Calculated properties

Tl<sub>4</sub>SiO<sub>4</sub> (P2<sub>1</sub>3) | HSE06, on r²SCAN's cells | dE_g/dP (HSE06) -71 meV per GPa | derivative of the HSE06 energy gap with respect to ln V 0.89 eV
chalcopyrite CdGeP2 (I-42d) | HSE06, on r²SCAN's cells | dE_g/dP (HSE06) 95 meV per GPa | derivative of the HSE06 energy gap with respect to ln V -7.10 eV